First-principles data

formula	symmetry	system	method	remark	result
orthorhombic CaSe2	Cmcm	-	SevenNet-l3i5 (machine-learned potential)	-	V/N 26.8 A^3/atom
monoclinic Zn4Au4Y2CaSr	C2/m	+2.4% biaxial strain parallel to (001), zero out-of-plane strain	MACE-MPA-0 (machine-learned potential)	without LO-TO splitting	highest optical phonon frequency at Γ 149 cm⁻¹
monoclinic Pb2Tl2S3	C2/m	-	vdW-DF-cx	-	V/N 28.1 A^3/atom
Hf2ZnGa	Amm2	-	PBEsol	-	V/N 17.8 A^3/atom
monoclinic AuAgSr2O4	C2/m	+1% biaxial strain parallel to (100), zero out-of-plane strain	HSE06	without LO-TO splitting	highest optical phonon frequency at Γ 563 cm⁻¹
orthorhombic BaSi2	-	+0.5% axial strain in the [001] direction	PBEsol	doubtful	total (electronic + ionic) dielectric constant 20.4
rhombohedral ZnK4Sb2	R-3m	-	PET-OMAD-S (machine-learned potential)	-	formation energy per atom -0.41 eV atom⁻¹
tetragonal PdHfGe2	P4/mmm	-	PBEsol	-	V/N 16.3 A^3/atom
hexagonal InMoTiC	P-6m2	-	PBEsol	-	bulk elastic modulus 167 GPa
monoclinic Sc2Zr4C3	C2/m	-	r2SCAN	-	unit-cell edge length a 5.774 Å; cell parameter along the b axis 10.01 Å; c 5.742 Å; density ρ 5.211 g cm⁻³; average nearest-neighbour interatomic distance 2.290 Å; β angle of the conventional unit cell 109.5 deg
cubic AlZnPdTi	F-43m	-	rev-vdW-DF2	-	density of states N(E) averaged over approximately EF ± 0.2 eV 0.515 states/eV per atom; ⟨vF⟩ 3.922 10⁵ m/s
NaTaSe2	P-6m2	-	SCAN+rVV10	-	formation energy per atom -0.99 eV atom⁻¹